Calculated properties

At the ωB97M-V//ωB97X-D3(BJ) level, the gas-phase protolysis HfF4 + CH3CH(CH3)OH → Hf(CH3CH(CH3)O)F3 + HF (remark: this method missed its lab check on transition metals' reaction enthalpies) shows an enthalpy of reaction at 298 K of 27.0 kJ mol⁻¹, a Δ$_{r}$G(100 °C, 1 bar) of 30.2 kJ mol⁻¹, a Δ$_{r}$G(200 °C, 1 bar) of 32.0 kJ mol⁻¹, a Δ$_{r}$G(300 °C, 1 bar) of 33.8 kJ mol⁻¹ and a Δ$_{r}$G(400 °C, 1 bar) of 35.8 kJ mol⁻¹.
At the PBEsol on r2SCAN geometries level, the recoil ejection of H2O from the surface of α-quartz SiO$_{2}$(0001) with 9.7 geminal silanols per nm² after addition of 1.4 HF per nm² (kick along the outward normal to the group H2O as a whole, which has no covalent bonds to the surface and whose H is outermost, 1.44 nm² cell at 0 K) (remark: not checked against measurements) shows a neutral H$_{2}$O removal energy at frozen geometry of 0.75 eV.
At the B2GP-PLYP-D3(BJ)//ωB97X-D3(BJ) level, the gas-phase dissociation PdCp2 → PdCp + Cp (remark: not checked against measurements; a ground state's spin is unsure; a structure keeps a stray imaginary mode) shows a bond dissociation energy at 0 K of 2.67 eV.
At the LAK on r2SCAN geometries level, an In atom (bonded to 5 O; 2.58 Å from the defect) at interstitial H (charge -1; as a hydroxyl; nearest metals Zn at 2.3 Å, In at 2.6 Å, Ga at 2.8 Å, In at 2.9 Å and Zn at 3.0 Å) in amorphous phase of In-Ga-Zn-O with 5:1:3 cation stoichiometry (remark: such values missed their lab check, which had only other elements; a learned potential made the glass; it may ionize in a larger cell; metals trap two of the electrons, and in HSE06 such forms are almost never as stable as charge +1) shows a ¹¹⁵In NQCC (C_Q) of -190 MHz.
At the r2SCAN+rVV10 level, the etch step CHF3(g) → CHF2 (on 1 La and 1 O) + F (on 3 La), with the surface's La-O formed (CHF3 breaking its C-F bond) on clean hexagonal La$_{2}$O$_{3}$(0001) (1.20 nm² cell) (remark: charges from the smooth valence density) shows a Bader effective charge of the reacting La atom at the reaction's saddle point of 2.11 e, a Bader effective charge of the reacting O atom at the reaction's saddle point of -1.22 e, a Bader effective charge of the reacting C atom at the reaction's saddle point of 1.52 e and a Bader effective charge of the reacting F atom at the reaction's saddle point of -0.68 e.
At the ωB97M-V/C-PCM//B3LYP-D4 level, the reaction in water in which HF, acting with H$_{3}$PO$_{4}$, cleaves the Si–O bond of a Si(OSiH$_{3}$)(OH)$_{2}$-OH cluster used to model SiO$_{2}$ (3 further explicit waters, etchant at 1 mol/L, its parts already together, associative path) (remark: this method missed its lab check) shows a free energy of the product complex with respect to the isolated reactants at 25 °C of 14.1 kJ mol⁻¹.
At the optB88-vdW//rev-vdW-DF2 level, the reaction Si3H8* → SiH3SiH2SiH2* + H* on Si-terminated CoSi2(111) precovered with 2.7 Me-amd per nm² (1.49 nm² cell, Me-amd: N,N'-dimethylacetamidinate) (remark: the same calculation in rev-vdW-DF2 missed its lab check on clean surfaces' barriers; the layer has a lower arrangement that the search missed) shows an E$_{a}$ from the adsorbed reactant of 0.86 eV and a transition-state energy relative to the gas-phase reactant of 0.17 eV.
According to r2SCAN+rVV10, the band of the rock of CH3 bonded to Si (the 3rd highest in wavenumber of 3 such; one mode per cell) at the reacting site after the step O-H* + SiMe3(NMe2) → O-SiMe3* + HNMe2 on amorphous HfO2 with 6.7 OH per nm² (1.2 nm² cell) (remark: such values missed their lab check in r2SCAN+rVV10; one small patch, and a learned potential made the glass; the product may have lower forms) has a harmonic normal-mode frequency of 664 cm⁻¹ and a harmonic frequency with H replaced by D of 500 cm⁻¹.